wurtzite GaN (space group P63mc), S on N's site next to a vacancy of N, charge 0, Cs symmetry / PBEsol at r2SCAN's lattice (remark: the structure may be metastable in r2SCAN) / average distance between the defect S atom and 3 neighboring Ga atoms 2.278 Å